Compound & Case & Functional & Remark & Result \\
\hline
CH3CH2OH* → CH2CH2OH* + H* step on an Ir(111) slab with 2.5 Me-amd per nm² already adsorbed & 1.61 nm² cell, Me-amd: N,N'-dimethylacetamidinate & harmonic transition-state theory on rev-vdW-DF2 & this method missed its lab check on clean surfaces' barriers & log10 of the forward rate constant in s⁻¹ at 200 °C 2.4; log10 of the forward rate constant in s⁻¹ at 300 °C 4.1; log10 of the forward rate constant in s⁻¹ at 400 °C 5.2; log10 of the backward rate constant in site⁻¹ s⁻¹ at 300 °C and unit coverages 6.1 \\
reaction Ti(N(CH3)2)2Cl2* → Ti(N(CH3)2)Cl2* + N(CH3)2* on Al-terminated Al3Ti(110) precovered with 5.0 C2H5 per nm² & slab cell with a surface area of 1.4 nm² & harmonic transition-state theory on r²SCAN+rVV10//rev-vdW-DF2 & the same calculation in rev-vdW-DF2 missed its lab check on clean surfaces' barriers; the barrier may be too high, as the path starts above the reactants' lowest state; the saddle has no imaginary mode on a rigid slab; the program warned about an electronic state; the layer rearranges into a higher form than its reference, and a lower one may exist; may be too fast, as any rise to the separated fragments isn't counted & log10 of the forward rate constant in s⁻¹ at 200 °C -13.1; log10 of the forward rate constant in s⁻¹ at 300 °C -9.0; log10 of the forward rate constant in s⁻¹ at 400 °C -6.2; log10 of the reactive sticking probability at 300 °C, assuming no blocking by the layer -22.6 \\
reaction AlH3(N(CH3)3)* → AlH3* + N(CH3)3* on Al/Sc-terminated Al3Sc(111) precovered with 3.4 N(CH3)2 per nm² & slab cell with a surface area of 1.16 nm² & harmonic transition-state theory on RPBE//rev-vdW-DF2 & the layer rearranges into a higher form than its reference, and a lower one may exist; an adsorbed state may be short-lived; only an estimate, as no saddle converged; may be too fast, as any rise to the separated fragments isn't counted; the reactant is unbound in this method, so this means little & log10 of the forward rate constant in s⁻¹ at 200 °C 11.3; log10 of the forward rate constant in s⁻¹ at 300 °C 11.7; log10 of the forward rate constant in s⁻¹ at 400 °C 12.0 \\
loss of one H atom from adsorbed HCOOH to the Mo(110) surface, leaving COOH* and H*, at an oxygen precoverage of 6.2 atoms per nm² & slab cell with a surface area of 1.12 nm² & harmonic transition-state theory on optB88-vdW//rev-vdW-DF2 & the same calculation in rev-vdW-DF2 missed its lab check on clean surfaces' barriers; the barrier may be too high, as the path starts above the reactants' lowest state; the layer rearranges into a higher form than its reference, and a lower one may exist & log10 of the forward rate constant in s⁻¹ at 200 °C 9.0; log10 of the forward rate constant in s⁻¹ at 300 °C 9.8; log10 of the forward rate constant in s⁻¹ at 400 °C 10.3 \\
the reaction Ru(hfac)2(CO)2* → Ru(hfac)(CO)2* + hfac* on Ru(0001) precovered with 3.8 NH per nm² & 1.59 nm² cell, hfac: hexafluoroacetylacetonate & harmonic transition-state theory on rev-vdW-DF2 & this method missed its lab check on clean surfaces' barriers; DFT didn't follow the whole path; may be too fast, as any rise to the separated fragments isn't counted & log10 of the forward rate constant in s⁻¹ at 200 °C 7.1; log10 of the forward rate constant in s⁻¹ at 300 °C 8.3; log10 of the forward rate constant in s⁻¹ at 400 °C 9.2 \\
the reaction Co(iPr-dad)2* → Co(iPr-dad)* + iPr-dad* on Si-terminated CoSi2(111) precovered with 5.4 Cl per nm² & 1.49 nm² cell, iPr-dad: 1,4-diisopropyl-1,4-diazabutadiene & harmonic transition-state theory on RPBE//rev-vdW-DF2 & DFT didn't follow the whole path; may be too fast, as any rise to the separated fragments isn't counted; the reactant is unbound in this method, so this means little & log10 of the forward rate constant in s⁻¹ at 200 °C -6.1; log10 of the forward rate constant in s⁻¹ at 300 °C -2.7; log10 of the forward rate constant in s⁻¹ at 400 °C -0.2 \\
the reaction Hf(NH2)Cp2Cl2* → Hf(HCl)Cp2(NH)Cl* on Hf/N-terminated HfN(100) & - & harmonic transition-state theory on optB88-vdW//rev-vdW-DF2 & the same calculation in rev-vdW-DF2 missed its lab check on barriers; an adsorbate's ring lies on the surface, and has nearly left its metal; the path's real top is probably higher; only an estimate, as no saddle converged & log10 of the forward rate constant in s⁻¹ at 200 °C -13.6; log10 of the forward rate constant in s⁻¹ at 300 °C -9.0; log10 of the forward rate constant in s⁻¹ at 400 °C -5.7; log10(k_−1/s⁻¹), reverse step, T = 300 °C 1.8 \\
reaction Cu(hfac)(cod)* → Cu(cyclo[CCH2CH2CHCHCH2CH2CH])(hfac)* + H* on Al-terminated θ-CuAl2(001) precovered with 1.6 hfac per nm² & 1.83 nm² cell, cod: 1,5-cyclooctadiene, hfac: hexafluoroacetylacetonate & harmonic transition-state theory on RPBE//rev-vdW-DF2 & the surface itself rearranges; the layer rearranges into a higher form than its reference, and a lower one may exist; an adsorbed state may be short-lived; it may split as it lands; the barrier may be far too high, as the path may not begin at the reactant's lowest pose; may be too fast, as any rise to the separated fragments isn't counted; the reactant is unbound in this method, so this means little & log10 of the forward rate constant in s⁻¹ at 200 °C -9.7; log10 of the forward rate constant in s⁻¹ at 300 °C -5.8; log10 of the forward rate constant in s⁻¹ at 400 °C -3.1 \\